Calculated properties

Compound	Case	Method	Remark	A_iso(¹³C) [MHz]	Dipolar part of the ¹³C hyperfine interaction, (A∥ − A_iso)/2 [MHz]	Site spin magnetisation (Voronoi-cell integration) [electrons]
4H-SiC	point defect Mg_{Si}, 4H polytype, charge -1, spin 1/2, on the quasi-cubic site of Si, about Cs symmetry, nucleus: C with 4 Si at 1.87 to 1.90 Å, 5.92 Å from the atom with the most spin, mean of 2 alike	PBEsol on HSE06 geometries	a mean over unlike nuclei or directions	2.07	3.34	0.029